Simulation summary

compound; symmetry; case; functional; remark; result
tetragonal Sc4ZrN4 (scandium zirconium nitride); I4/m, No. 87; (001) slab, film thickness 8.9 Å; PBEsol; -; surface energy γ 1.37 J/m^2
tetragonal LaNiSiN; P4/nmm, No. 129; -; HSE06; -; density of electronic states g(E) within roughly 0.4 eV on either side of the Fermi level 0.345 states/eV per atom
monoclinic Mg3Cd2Zn2O7 (magnesium cadmium zinc oxide); Cm, No. 8; neutral V(Mg) (site 1 of 3), supercell of 42 atoms; BLYP; -; "total magnetic moment per cell 1.976 μB; maximum atom-resolved spin moment 0.307 μB"
β-UCdO4; -; (010) slab, film thickness 7.1 Å; CHGNet 0.3.0+D3(BJ) (machine-learned potential); -; surface energy γ 0.40 J/m^2
tetragonal intermetallic MgRh4NiIn2; P4/mmm, No. 123; neutral V(Ni), supercell of 32 atoms; r2SCAN; -; "density of electronic states g(E) within roughly 0.4 eV on either side of the Fermi level 0.539 states/eV per atom; spin polarisation near the Fermi level -22.40 %; total magnetic moment per cell 6.668 μB; maximum atom-resolved spin moment 1.168 μB"
tetragonal intermetallic NiBi4; P4/nbm, No. 125; -; SevenNet-0 (machine-learned potential); -; formation energy per atom -0.03 eV per atom
α-UB2C; -; (001) slab, film thickness 4.1 Å; PBEsol; -; work function Φ 4.56 eV
triclinic Mn4ZrTiSe8 (manganese zirconium titanium selenide); P-1, No. 2; -; PBEsol; -; theoretical band gap 0.00 eV
cubic Ba2EuReO6 (barium europium rhenium oxide); Fm-3m, No. 225; (110) slab, film thickness 6.0 Å; r2SCAN; not the ground state; net magnetization 0.80 Bohr magnetons per atom
monoclinic intermetallic Ca2Zn3In; Cm, No. 8; (010) slab, film thickness 6.8 Å; HSEsol; -; density of electronic states g(E) within roughly 0.2 eV on either side of the Fermi level 0.388 states/eV per atom
Cr3NAs; I4/mcm; (100) surface, 7.9 Å film; r2SCAN; doubtful: the cells may be in different spin or electronic states, so their differences needn't come from the stated change; net magnetization 0.74 Bohr magnetons per atom
tetragonal Ba4Zn4N (barium zinc nitride); I4/mmm, No. 139; Sr(Ba), substitution level 1/16; r2SCAN; -; density of electronic states g(E) within roughly 0.4 eV on either side of the Fermi level 0.684 states/eV per atom